Computed values

MgHg₃CdSe₅ (space group Imm2, No. 44), at 4.5 GPa
functional: r2SCAN
remark: doubtful
extinction coefficient at 589 nm: 0.441
refractive index at 193 nm: 2.188

MnSe (manganese selenide) (space group P3̄m1, No. 164), -2% biaxial strain in the (0001) plane
functional: HSE06
extinction coefficient at 589 nm: 0.000

Mn₂CaAs₂ (space group P4/nmm, No. 129)
functional: PBEsol
remark: not the ground state; doubtful
extinction coefficient at 589 nm: 2.053

CuAg₃S₂ (space group I4₁/a, No. 88), +1.6% biaxial strain in the (001) plane, other dimensions held
functional: HSE06
remark: doubtful
extinction coefficient at 589 nm: 0.050

Co₃RuNb₂ (space group R3̄m, No. 166)
functional: r2SCAN
remark: doubtful: two programs disagree under PBEsol
extinction coefficient at 589 nm: 4.312

Cu₂SrGeSe₄ (space group P3₂21, No. 154)
functional: r2SCAN
remark: doubtful: two programs disagree under PBEsol
extinction coefficient at 589 nm: 1.213

Mn4GaC2As (space group P-6m2)
functional: r2SCAN
remark: doubtful: two programs disagree under PBEsol
extinction coefficient at 589 nm: 3.071

Mo₄SiC₂P (space group P6̄m2, No. 187)
functional: r2SCAN
remark: doubtful: two programs disagree under PBEsol
extinction coefficient at 589 nm: 3.856

ScCoC2 (space group P4/nmm)
functional: r2SCAN
remark: doubtful: two programs disagree under PBEsol
extinction coefficient at 589 nm: 2.982
extinction coefficient at 193 nm: 1.771

InHf₃ (space group P6₃/mmc, No. 194)
functional: PBEsol
remark: doubtful: two programs disagree under PBEsol
extinction coefficient at 589 nm: 2.722

CsNbN2 (space group Fd-3m)
functional: HSE06
remark: doubtful: two programs disagree under PBEsol
extinction coefficient at 589 nm: 0.000

Cu₂CaGeS₄ (space group I4̄2m, No. 121)
functional: HSE06
remark: doubtful: two programs disagree under PBEsol
extinction coefficient at 589 nm: 0.000

Lu₂S₃ (lutetium sulfide) (space group Pnma, No. 62), on the lattice of Sb2S3
functional: HSE06+D3(BJ)
remark: doubtful
extinction coefficient at 589 nm: 0.000

ZnHg₂SeTe₂ (space group P3m1, No. 156), at 6 GPa
functional: r2SCAN
remark: doubtful: two programs disagree under PBEsol
extinction coefficient at 589 nm: 0.840

Mo4NiGaC2 (space group P-6m2)
functional: PBEsol
remark: doubtful: two programs disagree under PBEsol
extinction coefficient at 589 nm: 3.540

CaYPd4Si2P2 (space group P4mm), +3% uniaxial strain along [110]
functional: SCAN
remark: doubtful
extinction coefficient at 589 nm: 2.438

MgTaCo4Ga2 (space group P4/mmm)
functional: PBEsol
remark: doubtful: two programs disagree under PBEsol
extinction coefficient at 589 nm: 2.921
extinction coefficient at 193 nm: 1.897

CoTiSi (space group Pnma, No. 62), +2% uniaxial strain along [100]
functional: r2SCAN
remark: doubtful: two programs disagree under PBEsol
extinction coefficient at 589 nm: 3.313

RbNiO6I (space group P312), at 6 GPa
functional: PBEsol
remark: doubtful: two programs disagree under PBEsol
extinction coefficient at 589 nm: 0.764
refractive index at 193 nm: 1.107
extinction coefficient at 193 nm: 0.421

Ga₃NbTa₄ (space group I4/mmm, No. 139)
functional: SG4
remark: doubtful
extinction coefficient at 589 nm: 3.512

CO₂ (carbon dioxide) (space group R3̄m, No. 166)
functional: DD-PBE0
extinction coefficient at 589 nm: 0.000
extinction coefficient at 193 nm: 0.000

CdLi₄N₂ (space group C2/m, No. 12), -1.2% biaxial strain in the (0001) plane
functional: PBE0-1/3
remark: doubtful
extinction coefficient at 589 nm: 0.000

Mn3AuN (space group P-4m2), +3% biaxial strain in the (110) plane
functional: r2SCAN
remark: doubtful: two programs disagree under PBEsol
extinction coefficient at 589 nm: 2.632

Al₂Mo₃ (space group P4/mbm, No. 127)
functional: PBEsol
remark: doubtful: two programs disagree under PBEsol
extinction coefficient at 589 nm: 2.528
extinction coefficient at 193 nm: 1.621